| crystal | symmetry | system | functional | remark | result |
|---|---|---|---|---|---|
| tetragonal germanium dioxide | - | substitutional Hg impurity at the Ge site, charge 0, spin 1, about D2h symmetry, nucleus: Ge with 6 O at 1.84 to 1.93 Å, 2.95 Å from the atom with the most spin, mean of 2 alike | DD-PBE0 on HSE06 geometries | - | ⁷³Ge quadrupolar coupling constant -28.0 MHz; atomic spin population (Voronoi partitioning) -0.003 electrons |
| alpha-quartz SiO2 | P3221 | Ge on Si's site next to Zr on Si's site, charge -1, spin 1/2, about C1 symmetry, nucleus: Ge with 4 O at 1.80 to 1.95 Å, part of the defect and with the most spin | PBEsol on HSE06 geometries | a lower, rearranged state exists | ⁷³Ge quadrupolar coupling constant 32.3 MHz; atomic spin population (Voronoi partitioning) 0.494 electrons |
| hexagonal lanthanum oxide | - | complex of a substitutional Al impurity at the La site and a substitutional Ge impurity at the La site, charge 0, spin 1/2, about C1 symmetry, nucleus: Ge with 3 O at 1.80 to 1.83 Å, part of the defect and with the most spin | PBEsol on HSE06 geometries | this charge is never the stable one | ⁷³Ge quadrupolar coupling constant -12.7 MHz; atomic spin population (Voronoi partitioning) 0.448 electrons |
| alpha-Al2O3 | R-3c | Ge on Al's site next to N on O's site, charge -1, spin 1/2, about C1 symmetry, nucleus: Ge with 1 N at 1.79 Å and 4 O at 1.98 to 2.21 Å, part of the defect and with the most spin | HSE06 | this charge is never the stable one | ⁷³Ge quadrupolar coupling constant 111 MHz; EFG asymmetry parameter η 0.14; atomic spin population (Voronoi partitioning) 0.427 electrons; net s-electron spin within the atom's projector augmented-wave sphere 0.344 electrons; PAW-sphere p spin population of the atom 0.101 electrons |